Calculated properties

Q: What does HSE06//r2SCAN+rVV10 give for the removal of one surface atom as SiH(g) on initially bare Si0.5Ge0.5(100), with buckled dimers (p(2×2)), after adsorbing 3.3 H per nm² (1.23 nm² cell) (remark: not checked against measurements; an upper bound; one random arrangement of the alloy)?
A: The ΔE_removal at the most favorable site found, with any ligands drawn from the surface is 6.22 eV.

Task: estimate the r2SCAN+rVV10 result for a vacuum-separated ZrO2 (-111) slab containing 6 cation layers and constructed from the monoclinic structure (space group P21/c) (with 2 H2O taken up on each face, doped with 1 Si for Zr per 44 Å² cell, dopants in the second cation layer) (remark: not checked against measurements).
Answer: average ECN of Si 4.0, ⟨d_bond⟩ of Si 1.629 Å, average Bader charge on the silicon atoms 3.21 e and average bond vector change in regions remote from the dopants 0.04 Å

Q: What does harmonic transition-state theory on r2SCAN+rVV10//rev-vdW-DF2 give for Co(CH2CHCH2)(CO)3* → Co(CH2CHCH2)(CO)2* + CO* on Co-precovered, Si-terminated CoSi2(111) (6.1 Co/nm²) (lateral cell area: 1.49 nm²) (remark: the same calculation in rev-vdW-DF2 missed its lab check on clean surfaces' barriers; the barrier may be far too high, as the path may not begin at the reactant's lowest pose; may include the slab's own magnetism; may be too fast, as any rise to the separated fragments isn't counted)?
A: The log10 of the reactive sticking coefficient at 300 °C is 0.0.

Task: estimate the CCSD(T)//ωB97X-D3(BJ) result for gas-phase abstraction from ScCl3 by GeH3 to form ScCl2 and GeH3Cl (remark: the same calculation in ωB97M-V missed its lab check on activation energies; the saddle lies below the separated products; its basis overbinds saddles with such heavy atoms, so the barrier is probably too low).
Answer: enthalpy of activation at 298 K (doublet pathway, from separated reactants) 18.0 kJ/mol

Task: estimate the r2SCAN+rVV10//rev-vdW-DF2 result for HI* → H* + I* on CH2CHCH2-precovered Rh(111) (3.0 CH2CHCH2/nm²) (lateral cell area: 1.01 nm²) (remark: not checked against measurements; an adsorbed state may be short-lived; the slab's lower magnetic state isn't used).
Answer: ΔE of reaction with adsorbates at infinite separation -2.30 eV

Q: What does HSE06 on r2SCAN+rVV10 geometries give for (Sr, Ti)-codoped AlN in the rocksalt structure (8.33% and 8.33% of cation sites, respectively) (σ = 0, single SQS configuration, Al40Sr4Ti4N48) (remark: this method missed its lab check)?
A: The calculated E_g (counting any defect levels) is 2.7 eV.

Q: What does ωB97M-V//ωB97X-D3(BJ) give for the gas-phase dissociation MnCp(CO)(NH3) → MnCp(NH3) + CO (remark: not checked against measurements; a ground state's spin is unsure)?
A: The energy required to break the bond at T = 0 K is 0.61 eV.

Task: estimate the LAK ΔSCF on r2SCAN geometries result for an O atom (neighbours Zn at 2.01 Å (which has 4 O), Zn at 2.01 Å (4 O), Zn at 2.04 Å (4 O), In at 2.21 Å (6 O)) in amorphous In-Zn oxide (In:Zn = 1:2) (defect-free, quenched sample 7) (remark: not checked against measurements; a learned potential made the glass).
Answer: core-electron binding energy shift ΔCEBE of O 1s from the O mean in the defect-free film 0.21 eV

Q: What does r2SCAN+rVV10 give for the band of the C-C stretch of C bonded to three C and Ru (mixed with the antisymmetric deformation of CH3 bonded to C; one mode per cell) at the reacting site after the step Ru(dmbd)(CO)3 → Ru(dmbd)(CO)2* + CO* (dmbd = 2,3-dimethylbutadiene) on clean (110) surface of tungsten (A_cell = 1.1 nm²) (remark: such values missed their lab check in r2SCAN+rVV10; the product may have lower forms)?
A: The wave number (harmonic) is 1421 cm-1.

Q: What does HSE06 on r2SCAN geometries give for SnO2 (P42/mnm) doped on the Sn site at an atomic ratio Te/(Te+Sn) of 4.17% (1.1×10²¹ cm⁻³) (periodically repeated neutral dopants, lattice constants fixed at the undoped r2SCAN values, no SOC) (remark: not checked against measurements)?
A: The mean energy of the Te p level in the conduction band above the valence band edge is 6.18 eV, the bottom of the Te p level in the conduction band (above the valence band edge) is 6.06 eV, the Te p level top in the CB, measured from the VBM is 6.30 eV, the electron occupancy of the resonant Te p level in the conduction band is 0.0 % and the share on Te of the Te p level in the conduction band is 33 %.

Q: What does ωB97X-D3(BJ) give for gaseous CuF(hfac) (name: fluoro(hexafluoroacetylacetonato)copper)?
A: The Cu Hirshfeld charge is 0.72 e, the Hirshfeld charge of the lone F atom attached to the central Cu atom is -0.42 e, the Hirshfeld fragment charge of the 1,1,1,5,5,5-hexafluoropentane-2,4-dionato ligand is -0.31 e, the Hirshfeld N_α − N_β for the Cu atom is 0.74, the Hirshfeld ρ_s of the terminal F at the central Cu is 0.11 and the spin population on the hfacac ligand (Hirshfeld) is 0.15.

Q: What does HSE06 on r2SCAN geometries give for an O atom (bonded to 2 In, 1 Ga and 1 Zn; 3.03 Å from the defect) at an O vacancy holding two H (charge +2; as one H on metal and a hydroxyl; the missing O was bonded to 1 In, 1 Ga and 2 Zn; nearest metals Zn at 2.0 Å, Zn at 2.0 Å, In at 2.2 Å, Ga at 2.4 Å and Zn at 3.4 Å) in a-InGaZnO (In:Ga:Zn = 1:1:2) (remark: such values missed their lab check; a learned potential made the glass; the sign means little, as η is near 1)?
A: The ¹⁷O C_Q is 2.55 MHz.